Calculated properties

According to DFT (PBEsol), CsRbS2 (space group Imm2) has a bulk modulus of 15 GPa. At the MACE-MPA-0 (machine-learned potential) level, SrLuPt2Ga2 (space group P-3m1) shows a bulk modulus of 75 GPa. At the PET-MAD-S 1.6 (machine-learned potential) level, CuTlTe2 (space group I-42d) shows a bulk modulus of 45 GPa. According to DFT (PBEsol), V2SiGe (space group P21) has a bulk modulus of 181 GPa. According to hybrid DFT (HSE06), VWCu2 (space group Cmmm) has a bulk modulus of 205 GPa. According to MACE-MPA-0 (machine-learned potential), CaIn3 (space group Pm-3m) has a bulk modulus of 30 GPa. According to DFT (PBEsol), HfZrO4 (space group P2/c) has a bulk modulus of 190 GPa. At the PET-OMAD-S (machine-learned potential) level, CuAlBi (space group P63mc) shows a bulk modulus of 60 GPa. At the DFT (PBEsol) level, CdZn3S2Te2 (space group Pm) shows a bulk modulus of 57 GPa. At the PET-MAD-S 1.6 (machine-learned potential) level, In7PAs4Sb2 (space group R3m) shows a bulk modulus of 52 GPa. At the MACE-MPA-0 (machine-learned potential) level, ScTl2InCl6 (space group R3) shows a bulk modulus of 15 GPa. According to PET-OMAD-S (machine-learned potential), Ta5Mo2 (space group I4/mmm) has a bulk modulus of 196 GPa.